First-principles data

r2SCAN on HSE06 geometries predicts that the Cu_Zn–Mg_Zn complex in wurtzite zinc(II) oxide (charge +1, spin 1, about C1 symmetry, nucleus: Cu with 4 O at 1.89 to 1.90 Å, part of the defect and with the most spin) (remark: transition-metal guests' couplings missed their lab check; much of the isotropic part may be the PAW potential's error; the orbital term is left out, and may be large) has an isotropic hyperfine coupling constant a_iso for ⁶³Cu of -192 MHz.